PET-MAD-S 1.6 (machine-learned potential) gives YPt<sub>2</sub>Si<sub>2</sub>(100) (No. 129) (6.3 Å film) an E<sub>surf</sub> of 1.47 J/m^2.
DFT-PBE gives L12 PtCu<sub>3</sub>(111) (4.3 Å film) a work function of 5.05 eV.
DFT-PBEsol gives TiMn<sub>2</sub>Sn (No. 40) an average volume per atom of 14.5 Å³/atom.
DFT-HSE06 predicts that a sheet of BiSb3SeTe5 (Cm) (2 layers) has an electron affinity χ of 4.28 eV.
DFT-r2SCAN predicts that a substitutional As impurity at the Se site in a sheet of NbSe<sub>2</sub> (niobium diselenide) (12.5% As) (remark: doubtful) has a work function of 5.64 eV.
HSE06@PBE gives Ge<sub>2</sub>SiN<sub>4</sub>(010) (No. 11) (7.6 Å film) a computed electronic band gap of 2.10 eV.
DFT-PBE gives the (11-20) surface of Nb2C (P-3m1) (7.8 Å film) an average nearest-neighbor distance of 2.119 Å, a film thickness (nucleus to nucleus) of 6.095 Å and a minimum interatomic distance of 2.084 Å.
DFT-PBEsol predicts that a substitutional In impurity at the Ga site in GaAlN<sub>2</sub> (No. 156) (1 in 9) has a computed largest eigenvalue gap in the neighborhood of the Fermi level of 2.444 eV and a computed highest occupied to lowest unoccupied eigenvalue gap of 2.444 eV.
DFT-PBE gives orthorhombic nickel monosilicide (No. 62) an electronic DOS in a window of about ±0.2 eV centered on the Fermi energy of 0.261 states/eV per atom.
DFT-PBE predicts that TaCu(11-20) (No. 187) (7.0 Å film) has a computed electronic band gap of 0.00 eV.
rVV10 gives a neutral vacancy on the Mo sublattice (site 2 of 2) in W<sub>2</sub>Mo<sub>2</sub>S<sub>5</sub>Se<sub>3</sub> (No. 156) (36-atom cell, from the pure elements) a formation energy E<sub>f</sub> of 5.04 eV.
TPSS predicts that a (001) film of ScN (about 9 Å thick) has an ionization potential (IP) of 3.45 eV.
PBE+D4 gives CdZnS<sub>2</sub>(11-20) (No. 156) (3.9 Å film) (remark: doubtful: it includes the strain energy of another functional's geometry) an E<sub>surf</sub> of 0.47 J/m^2.
optB88-vdW predicts that a sheet of AgSb2AlSe5 (P3m1) (1 layer) (remark: doubtful) has a work function of 4.15 eV.
DFT-r2SCAN gives Na<sub>3</sub>ScCl<sub>6</sub>(010) (No. 14) (10.8 Å film) (remark: doubtful: it includes the strain energy of another functional's geometry) an E<sub>surf</sub> of 0.33 J/m^2.
DFT-PBEsol predicts that a substitutional N impurity at the O site (6-fold site) in A-type scandium oxide (11.1% N) has a total spin magnetic moment of the cell of 1 μB and a max. atomic spin moment m<sub>s</sub> of 0.602 μB.
MACE-MPA-0 (machine-learned potential) gives TiMo<sub>5</sub> (No. 10) a formation enthalpy of -0.10 eV atom⁻¹.
DFT-HSE06 predicts that the (11-20) surface of GaAl4As3Sb2 (R3m) (6.2 Å film) has an ionization potential (IP) of 5.53 eV.
PBEsol+D3(BJ) predicts that a sheet of Cu2Sb2Se5 (P-3m1) (1 layer) has a work function of 4.74 eV.
DFT-HSE06 gives a substitutional Ti impurity at the Zr site in ZrSnS<sub>4</sub> (No. 164) (1 in 4) a computed largest eigenvalue gap in the neighborhood of the Fermi level of 1.449 eV and a computed highest occupied to lowest unoccupied eigenvalue gap of 1.449 eV.
DFT-PBEsol predicts that Mg<sub>3</sub>ZnS<sub>4</sub> (No. 166) has a length of lattice vector a of 3.636 Å, a c of 35.58 Å, a ρ of 3.260 g cm⁻³, an average nearest-neighbor distance of 2.561 Å and a minimum interatomic distance of 2.530 Å.
Measurements on HfO2 (monoclinic, P21/c) find a formation enthalpy of -1144.7 kJ/mol (298 K). LAK predicts that HfO2 (P42/nmc) (remark: doubtful: it includes the strain energy of another functional's geometry) has a formation enthalpy of -3.89 eV atom⁻¹.
DFT (LDA) gives AlB3P2Sb2 (Cmm2) an electronic DOS in a window of about ±0.4 eV centered on the Fermi energy of 0.055 states/eV per atom.
MACE-MPA-0+D3(BJ) (machine-learned potential) predicts that AlTaO<sub>4</sub> (aluminum tantalate) (No. 12) has a formation enthalpy of -3.13 eV atom⁻¹.